First-principles data

tetragonal C4 O1 Zr8 (P4̄m2), (001) in-plane biaxial strain of +1.5% | SevenNet-0 (machine-learned potential) | energy relative to the unstrained structure 7.062 meV per atom | mean biaxial stress (tension positive) 4.758 GPa
monoclinic Ca2 S6 Sn1 Zr1 (P2₁/c), (001) in-plane biaxial strain of -0.8% | PET-OMat-S (machine-learned potential) | energy relative to the unstrained structure 1.104 meV per atom | mean biaxial stress (tension positive) -0.974 GPa
monoclinic Cs1 S8 Y5 (C2/m), (001) biaxial strain, ε∥ = -3.6%, ε⊥ = 0 | DFT (PBEsol) | energy relative to the unstrained structure 27.68 meV per atom | mean biaxial stress (tension positive) -4.917 GPa
tetragonal As1 Ta1 (I4₁md), sheared by +3.6% between the [110] and [001] axes | DFT (LDA) | energy relative to the unstrained structure 6.152 meV per atom | shearing stress 3.391 GPa
SrCaPd2CuGe3 (P1), +2% uniaxial strain along [001] | MACE-MPA-0 (machine-learned potential) | energy relative to the unstrained structure 1.871 meV per atom | σ (uniaxial, tension positive) 1.452 GPa
monoclinic Cu₂GeS₃, (100) in-plane biaxial strain of -2% | SevenNet-0 (machine-learned potential) | energy relative to the unstrained structure 5.594 meV per atom | mean biaxial stress (tension positive) -2.381 GPa
SiGe4 (R-3m), +2% biaxial strain in the (11-20) plane | DFT (PBEsol) | energy relative to the unstrained structure 8.575 meV per atom | mean biaxial stress (tension positive) 3.074 GPa
Ta4Mo3 (C2/m), +1% biaxial strain in the (001) plane, other dimensions held | EAM (force field) | energy relative to the unstrained structure 5.017 meV per atom | mean biaxial stress (tension positive) 4.649 GPa
orthorhombic B1 Pd2 (Pnnm), (001) in-plane biaxial strain of +1.5% | SevenNet-l3i5 (machine-learned potential) | energy relative to the unstrained structure 3.032 meV per atom | mean biaxial stress (tension positive) 2.464 GPa
orthorhombic ordered LuSc₃Sb₀.₅As₃.₅ (Imm2), uniaxial [010] strain of +1% | PET-MAD-S 1.6 (machine-learned potential) | energy relative to the unstrained structure 1.102 meV per atom | σ (uniaxial, tension positive) 1.654 GPa
rhombohedral Co1 Os1 Zr2 (R3̄m), (110) in-plane biaxial strain of -3% | SevenNet-0 (machine-learned potential) (remark: not the ground state) | energy relative to the unstrained structure 15.70 meV per atom | mean biaxial stress (tension positive) -5.167 GPa
orthorhombic O8 Ta3 (Pmma), uniaxial [010] strain of +0.75% | SevenNet-l3i5 (machine-learned potential) | energy relative to the unstrained structure 1.239 meV per atom | σ (uniaxial, tension positive) 3.816 GPa
monoclinic Bi1 Se2 (C2/m), (001) in-plane biaxial strain of +1.5% | PET-MAD-S 1.6+D3(BJ) (machine-learned potential) | energy relative to the unstrained structure 3.495 meV per atom | mean biaxial stress (tension positive) 1.316 GPa
tetragonal Co4 Sc3 Ta1 (P4/mmm), (001) in-plane biaxial strain of +1% | MACE-MPA-0 (machine-learned potential) | energy relative to the unstrained structure 2.464 meV per atom | mean biaxial stress (tension positive) 2.618 GPa
orthorhombic Cu2 S4 Sn1 Zn1 (Pmn2₁), (010) in-plane biaxial strain of -2.4% | DFT (PBEsol) | energy relative to the unstrained structure 9.912 meV per atom | mean biaxial stress (tension positive) -3.294 GPa
tetragonal Cd1 Hg1 O1 Te1 (P4̄), (001) in-plane biaxial strain of -0.75% | DFT (r2SCAN) | energy relative to the unstrained structure 0.303 meV per atom | mean biaxial stress (tension positive) -0.254 GPa
tetragonal O4 Sr2 W1 (I4/mmm), (100) biaxial strain, ε∥ = +3%, ε⊥ = 0 | MACE-MPA-0 (machine-learned potential) | energy relative to the unstrained structure 19.91 meV per atom | mean biaxial stress (tension positive) 6.587 GPa
Gd2NiZn3 (Pmm2), -0.75% uniaxial strain along [010] | PET-OMat-S (machine-learned potential) | energy relative to the unstrained structure 0.278 meV per atom | σ (uniaxial, tension positive) -0.567 GPa
BaSr3Pt4Te4 (C2/m), +0.5% uniaxial strain along [010] | hybrid DFT (HSE06) | energy relative to the unstrained structure 0.319 meV per atom | σ (uniaxial, tension positive) 0.722 GPa
cubic In1 N1 Zr3 (Pm3̄m), uniaxial [001] strain of -3% | AM05 (remark: doubtful) | energy relative to the unstrained structure 2.732 meV per atom
Ag2Al (Pmmn), -1% biaxial strain in the (001) plane | EAM (force field) | energy relative to the unstrained structure 1.663 meV per atom | mean biaxial stress (tension positive) -1.612 GPa
cubic In1 Ru2 Ta1 (Fm3̄m), sheared by +4.5% between the [110] and [001] axes | DFT (PBEsol) | energy relative to the unstrained structure 12.25 meV per atom | shearing stress 5.630 GPa
L12 Pd₃Sn, (001) in-plane biaxial strain of -1% | LAK | energy relative to the unstrained structure 1.830 meV per atom | mean biaxial stress (tension positive) -1.685 GPa
rhombohedral ordered Na₀.₂₅Li₀.₇₅AuBr₂ (R3̄m), (0001) biaxial strain, ε∥ = +2.4%, ε⊥ = 0 | vdW-DF2 | energy relative to the unstrained structure 3.580 meV per atom | mean biaxial stress (tension positive) 0.736 GPa
scheelite LuVO₄, uniaxial [110] strain of +1% | PET-MAD-S 1.6 (machine-learned potential) | energy relative to the unstrained structure 0.608 meV per atom | σ (uniaxial, tension positive) 1.693 GPa
cubic Pt1 Yb1 (Pm3̄m), (111) in-plane biaxial strain of -1.2% | PET-OMat-S (machine-learned potential) | energy relative to the unstrained structure 3.332 meV per atom | mean biaxial stress (tension positive) -2.189 GPa
tetragonal Ga1 Na1 Te2 (P4̄m2), (001) biaxial strain, ε∥ = +1%, ε⊥ = 0 | vdW-DF-C09 | energy relative to the unstrained structure 1.262 meV per atom | mean biaxial stress (tension positive) 0.579 GPa
orthorhombic Fe1 Ni4 Pt1 (Cmmm), (100) in-plane biaxial strain of +4.5% | EAM (force field) | energy relative to the unstrained structure 16.18 meV per atom | mean biaxial stress (tension positive) 3.873 GPa
In8As7Sb (P-4m2), +2.4% biaxial strain in the (001) plane | DFT (PBEsol) | energy relative to the unstrained structure 6.375 meV per atom | mean biaxial stress (tension positive) 1.504 GPa
monoclinic As3 Mo2 (C2/m), uniaxial [001] strain of -1% | CHGNet 0.3.0 (machine-learned potential) | energy relative to the unstrained structure 0.416 meV per atom | σ (uniaxial, tension positive) -0.686 GPa
hexagonal Al2 Ba1 O4 (P6₃22), (0001) in-plane biaxial strain of +2.4% | DFT (r2SCAN) | energy relative to the unstrained structure 9.352 meV per atom | mean biaxial stress (tension positive) 4.351 GPa
Zr5Al3 (I4/mcm), -1.5% uniaxial strain along [001] | EAM (force field) | energy relative to the unstrained structure 1.742 meV per atom | σ (uniaxial, tension positive) -1.743 GPa